OH-terminated α-cristobalite SiO2(101) bearing 4.9 single Si–OH groups per square nanometer, adsorbed product of the step O-Si(OEt)3* + H2O → O-Si(OH)(OEt)2* + EtOH (earlier: Si(OEt)4 binds at O-H and loses OEt as EtOH), adsorbed at an areal density of 0.61/nm² by r2SCAN on r2SCAN+rVV10 geometries (remark: the product may have lower forms) → ΔE_vac (adsorbate-covered minus adsorbate-free surface) -0.32 eV
amorphous Ta2O5 with 4.7 OH per 100 Å² of surface, HfCl4 adsorbed on a full inhibitor layer of trimethoxy(propyl)silane (bound by Si(nPr)(OMe)3 + H* → SiC5H13O2* + CH4O; 1.6 per nm²), less one molecule per cell,, 1.27 nm² supercell by transition-state theory on r2SCAN+rVV10 (remark: not checked against measurements; one patch of a glass that a learned potential made; the slab has a lower form; with estimated vibrations) → Arrhenius activation energy for molecular desorption (250 °C) 1.83 eV, log10 of the desorption prefactor of the molecularly adsorbed species in s⁻¹ at 250 °C 18.7, base-10 logarithm of the rate constant for desorption of the intact molecule in s⁻¹ at 150 °C -3.1, base-10 logarithm of the rate constant for desorption of the intact molecule in s⁻¹ at 250 °C 1.1, base-10 logarithm of the rate constant for desorption of the intact molecule in s⁻¹ at 350 °C 3.9
a-InGaZnO4 (low density, 5.24 g/cc), O atom (bonded to 3 In; 3.54 Å from the defect) at an O vacancy holding one H (charge +1; as H on metal; the missing O was bonded to 1 In and 2 Zn; nearest metals Zn at 1.8 Å, In at 2.2 Å, Zn at 2.9 Å, Ga at 3.1 Å and Ga at 3.2 Å) by HSE06 on r2SCAN geometries (remark: such values missed their lab check; a learned potential made the glass) → C_Q(¹⁷O) 5.10 MHz
monoclinic P21/c Hf0.5Zr0.5O2 with 3.12% cation-site Pb doping and 1.56% of O sites vacant for charge compensation, no applied stress, one SQS realization with cell contents Zr16Hf15PbO63 by r2SCAN+rVV10 (remark: not checked against measurements) → shortest pseudocubic lattice parameter 5.099 angstrom, bpc (apc ≤ bpc ≤ cpc) 5.230 angstrom, largest of the three pseudocubic cell lengths 5.269 angstrom
4H-silicon carbide, S on the Si site (SSi), Si(k) site, total magnetization 1 μ_B (q = -1) and 0 μ_B (q = -2) by HSE06 + one-dimensional multiphonon theory (remark: such values missed their lab check badly, and real capture can be far faster) → direct MPE electron capture cross section at 300 K (initial charge -1) 8.9e-18 cm², direct MPE electron capture cross section at 150 K (initial charge -1) 1.4e-18 cm², direct MPE electron capture cross section at 450 K (initial charge -1) 2.2e-17 cm², electron capture coefficient Cn at 300 K by direct multiphonon capture, initial charge state -1 1.7e-10 cm³/s, Eσ for electron capture near 300 K, initial charge state q = -1 0.06 eV
BCl2 adsorbed on the clean Cu(111) surface, adsorbed as the whole molecule, 1.14 per square nanometre by rev-vdW-DF2 → minimum B-Cu distance between adsorbate B and surface Cu 2.11 angstrom
AlMe3 adsorbed on bare Ge(111), with adatoms and rest atoms (2×2), adsorbed as the whole molecule, 0.60 per square nanometre by RPBE-D3//r2SCAN+rVV10 (remark: the same calculation in r2SCAN+rVV10 missed its lab check; counts from the monomer, though the vapour can be largely dimers; at best metastable, as a reacted form is lower in r2SCAN+rVV10) → adsorption energy E_ads (negative = exothermic) -0.76 eV
diamond cubic Si (space group Fd-3m), S on Si's site, charge +1, spin 1/2, about C3v symmetry, nucleus: Si with 4 Si at 2.36 Å, 5.87 Å from the atom with the most spin, mean of 9 alike by r2SCAN on HSE06 geometries (remark: the isotropic part lacks core polarization) → ²⁹Si isotropic hyperfine coupling constant -12.9 MHz, anisotropic ²⁹Si hyperfine constant b (A∥ = a + 2b) -0.45 MHz
ALD surface step Al(CH3CH(CH2)CH3)(CH2CHCH2)* → Al(CH2CHCH2)* + CH3CH(CH2)CH3* on the Al/Co-terminated CoAl(110) slab by harmonic transition-state theory on r2SCAN+rVV10//rev-vdW-DF2 (remark: the same calculation in rev-vdW-DF2 missed its lab check on barriers; the slab's lower magnetic state isn't used) → 200 °C forward rate constant, log10(k/s⁻¹) 2.3, 300 °C forward rate constant, log10(k/s⁻¹) 3.9, 400 °C forward rate constant, log10(k/s⁻¹) 5.1, log10 of the reverse reaction rate per site in s⁻¹ at unit coverages and 300 °C 3.5
bare tungsten(110), reaction [C5H4N]* + Mo(CO)6 → [C5H4N]Mo(CO)5* + CO at a full inhibitor layer of pyridine (bound by pyridine → C5H4N* + ½ H2; 4.7 per nm²), 1.48 nm² supercell by rev-vdW-DF2//r2SCAN+rVV10 (remark: not checked against measurements; a higher saddle may lie on the way) → transition-state level, with the zero of energy at the separated reactants 2.70 eV, activation barrier relative to the adsorbed state 3.03 eV
polar orthorhombic zirconium dioxide, Cr on the Zr site (CrZr) by DD-RSH-CAM → minimum Cr–O interatomic distance in charge state +1 1.85 angstrom, displacement of Cr from the lattice site in charge state +1 0.36 angstrom, minimum Cr–O interatomic distance in charge state 0 1.77 angstrom, displacement of Cr from the lattice site in charge state 0 0.26 angstrom, minimum Cr–O interatomic distance in charge state -1 1.94 angstrom, displacement of Cr from the lattice site in charge state -1 0.29 angstrom
the reaction SiH2F2* → SiHF2* + H* on Si-terminated CoSi2(111) by RPBE//rev-vdW-DF2 (remark: the saddle is mainly another motion than the bond's breaking) → activation barrier relative to the adsorbed reactant 0.49 eV, transition-state energy referenced to the vapor-phase reactant 0.58 eV
gaseous Se(NH2), name: amidoselenium by ωB97M-V without VV10//ωB97X-D3(BJ) → magnitude of the dipole moment 1.98 D
single Mo adatom on 1.5% biaxially tensile-strained Ru(0001) by PBEsol (remark: not checked against measurements) → hopping barrier along the easiest diffusion direction 0.580 eV
tetragonal pentamolybdenum trisilicide (space group #140), off-center C on Mo's site, the 16k Mo site by PBEsol + defect scattering theory (remark: not checked against measurements) → Δρ0,avg/c in the dilute limit 47.7 μΩ cm per at.%
gas-phase DEA channel ZnCl2(CO) + e⁻ → ZnCl2⁻ + CO by CCSD(T)//ωB97X-D3(BJ) (remark: not checked against measurements) → thermodynamic energy threshold E_thr at 0 K -0.84 eV
few-layer MoSe2 (N = 3, stacking order AbA BcB AbA), stacking sequence read from the bottom up, capital letters denote anions by HSE06 on r2SCAN+rVV10 geometries (remark: not checked against measurements) → E_VBM(Γ) − E_vac (top side) -5.450 eV, proportion of the valence-band-edge state localised in layer 1 from the bottom 20 %, proportion of the valence-band-edge state localised in layer 2 from the bottom 61 %, proportion of the valence-band-edge state localised in layer 3 from the bottom 20 %, conduction band minimum at 0.56 of the way along Γ–K relative to the top vacuum level -3.825 eV, proportion of the conduction-band-edge state localised in layer 1 from the bottom 28 %
otherwise clean GaN(10-10), with one Al atom in the nearest like top site that isn't bonded to the site, reaction H* + H* → H2(g) (recombinative desorption) at two bonded surface atoms (Ga-H and N-H), 1.32 nm² surface cell by transition-state theory on RPBE//r2SCAN+rVV10 (remark: r2SCAN+rVV10 missed its lab check on barriers) → log₁₀ of the first-order rate constant for barrier crossing at 700 °C, in s⁻¹ 1.6, log₁₀ of the first-order rate constant for barrier crossing at 900 °C, in s⁻¹ 3.6, log₁₀ of the first-order rate constant for barrier crossing at 1100 °C, in s⁻¹ 5.1
gaseous IrH2Cl2, name: dichlorodihydridoiridium by CCSD(T)//ωB97X-D3(BJ) (remark: not checked against measurements) → first vertical ionization energy 9.51 eV, adiabatic ionization potential 9.36 eV, E(neutral) − E(anion) with both at the neutral equilibrium geometry 2.79 eV, adiabatic EA 3.04 eV, vertical detachment energy of the anion 3.21 eV
hcp ruthenium(0001) / CsCl-structured NiAl(110), lowest layer listed first, 13 and 7 surface cells matched, strain within 1.1%, close-packed rows parallel by r2SCAN + Landauer transport (remark: this method missed its lab check on sharp joins of pure metals; an idealized interface) → specific resistance 1.30 fΩ m², mean electron reflectance for upward incidence from the lower Ru 71.6 %, average electron reflection probability on incidence from the upper NiAl 53.4 %, Landauer conductance per unit area 0.4796 ×10¹⁵ S/m²
isolated neutral Sr–Cs diatomic system, head-on impact, CM-frame energies, lowest electronic state obtained by scalar-relativistic r2SCAN (remark: not checked against measurements) → distance of closest approach at 1 eV 2.994 angstrom, distance of closest approach at 3 eV 2.500 angstrom, distance of closest approach at 10 eV 2.048 angstrom, distance of closest approach at 30 eV 1.674 angstrom, distance of closest approach at 100 eV 1.295 angstrom, distance of closest approach at 300 eV 0.977 angstrom
amorphous In-Zn oxide (In:Zn = 1:3), Zn atom (neighbours O at 1.94, 1.95, 1.97 and 2.03 Å; H at 1.85 Å; nearest metal Zn at 2.70 Å; 1.85 Å from the defect) at interstitial H (charge 0; as H on metal; nearest metals Zn at 1.7 Å, Zn at 1.9 Å, In at 2.1 Å, In at 2.7 Å and Zn at 3.1 Å) by LAK on r2SCAN geometries (remark: a learned potential made the glass; the structure isn't a minimum in HSE06; this form is never the stable one in HSE06) → s-projected atomic spin population (PAW sphere) -0.009 electrons, l = 1 projected spin population in the atom's PAW augmentation sphere -0.010 electrons, d contribution to the atomic spin moment inside the PAW sphere 0.058 electrons
SiHCl2 adsorbed on Si-terminated PtSi(011) (axes b < a < c) precovered with 5.1 F per nm², surface cell area 1.58 nm² by rev-vdW-DF2 (remark: this method missed its lab check on clean surfaces) → reaction energy to form it from the gases HCl, SiH4 and H2 -2.04 eV, adsorption energy penalty vs. the clean surface (positive = weaker binding) 0.58 eV
gaseous PdBr, name: palladium monobromide by r2SCAN-D4//ωB97X-D3(BJ) (remark: not checked against measurements; includes a large, rough spin-orbit shift) → first vertical ionization energy 9.14 eV, adiabatic ionization potential 9.13 eV